DFT results

formula  system  theory  shortest Cd–F bond distance [angstrom]  longest Cd–F bond length [angstrom]  d_min(Cd–OH2) [angstrom]  length of the longest cadmium–water bond [angstrom]
[CdF3(H2O)2]⁻ anion in water  distorted trigonal bipyramidal, singlet  B3LYP-D4/C-PCM with no outer waters  2.124  2.188  2.393  2.587